Simulation summary

With HSE06 on r2SCAN geometries, we obtain for a Ga atom (bonded to 4 O at 1.85 to 1.86 Å) in amorphous In-Ga mixed oxide with a molar In-to-Ga ratio of 1:2 (non-defective cell, melt-quench realization 6) (remark: such values missed their lab check; a learned potential made the glass; the sign means little, as η is near 1) a quadrupole coupling C_Q of ⁷¹Ga of -12.7 MHz.
Calculations on a Ga atom (bonded to 4 O; 3.91 Å from the defect) at an O vacancy holding one H (charge +1; as H on metal; the missing O was bonded to 2 Ga and 1 Zn; nearest metals Ga at 1.8 Å, Zn at 2.0 Å, Ga at 3.1 Å, Ga at 3.5 Å and Zn at 3.6 Å) in amorphous Ga-Zn mixed oxide with a molar Ga-to-Zn ratio of 1:1 with HSE06 on r2SCAN geometries (remark: such values missed their lab check; a learned potential made the glass) yield a quadrupole coupling C_Q of ⁷¹Ga of 25.2 MHz.
With HSE06 on r2SCAN geometries, we obtain for a Ga atom (neighbours O at 1.93, 1.94, 1.98 and 1.99 Å; H at 1.58 Å; nearest metal Ga at 2.85 Å; 1.58 Å from the defect) at interstitial H (charge -1; as H on metal; nearest metals Ga at 1.6 Å, Ga at 2.1 Å, In at 2.9 Å, Ga at 3.0 Å and Ga at 3.0 Å) in amorphous In-Ga mixed oxide with a molar In-to-Ga ratio of 1:5 (remark: such values missed their lab check; a learned potential made the glass; usually not the lowest form at this charge) a quadrupole coupling C_Q of ⁷¹Ga of 12.0 MHz and a field-gradient asymmetry η of 0.85.
With HSE06 on r2SCAN geometries, we obtain for a Ga atom (bonded to 5 O at 1.86 to 2.02 Å) in amorphous In-Ga-Zn oxide (In:Ga:Zn = 1:4:1) (defect-free, quenched sample 7) (remark: such values missed their lab check; a learned potential made the glass) a quadrupole coupling C_Q of ⁷¹Ga of 11.4 MHz.
Calculations on a Ga atom (bonded to 4 O; 3.00 Å from the defect) at an O vacancy (charge +2; the missing O was bonded to 3 Ga; nearest metals Ga at 1.9 Å, Ga at 2.2 Å, Ga at 2.3 Å, Ga at 3.0 Å and Ga at 3.5 Å) in amorphous Ga-Zn mixed oxide with a molar Ga-to-Zn ratio of 5:1 with HSE06 on r2SCAN geometries (remark: such values missed their lab check; a learned potential made the glass) yield a quadrupole coupling C_Q of ⁷¹Ga of -18.3 MHz.
Calculations on a Ga atom (bonded to 4 O at 1.84 to 1.86 Å) (the higher in coupling of 2 such) in amorphous form of Ga2O3 (non-defective cell, melt-quench realization 8) with r2SCAN (remark: such values missed their lab check; a learned potential made the glass) yield a quadrupole coupling C_Q of ⁷¹Ga of 6.6 MHz and a field-gradient asymmetry η of 0.65.
With r2SCAN, we obtain for a Ga atom (bonded to 4 O at 1.79 to 1.90 Å) in amorphous Ga-Zn mixed oxide with a molar Ga-to-Zn ratio of 2:1 (non-defective cell, melt-quench realization 4) (remark: such values missed their lab check; a learned potential made the glass) a quadrupole coupling C_Q of ⁷¹Ga of -23.5 MHz and a field-gradient asymmetry η of 0.23.
With r2SCAN, we obtain for a Ga atom (bonded to 4 O; 2.72 Å from the defect) at interstitial H (charge -1; as H on metal; nearest metals In at 1.8 Å, Zn at 2.0 Å, Ga at 2.7 Å, In at 2.8 Å and Zn at 2.9 Å) in amorphous In-Ga-Zn oxide (In:Ga:Zn = 3:1:2) (remark: such values missed their lab check; a learned potential made the glass; usually not the lowest form at this charge; includes a lasting rearrangement of the glass) a quadrupole coupling C_Q of ⁷¹Ga of 17.5 MHz and a field-gradient asymmetry η of 0.80.
Calculations on a Ga atom (bonded to 5 O; 3.79 Å from the defect) at an O vacancy holding two H (charge +2; as one H on metal and a hydroxyl; the missing O was bonded to 1 In and 2 Ga; nearest metals Ga at 1.8 Å, In at 2.2 Å, Ga at 2.5 Å, Ga at 3.4 Å and Ga at 3.8 Å) in amorphous In-Ga-Zn oxide (In:Ga:Zn = 2:3:1) with LAK on r2SCAN geometries (remark: such values missed their lab check; a learned potential made the glass) yield a quadrupole coupling C_Q of ⁷¹Ga of 17.6 MHz.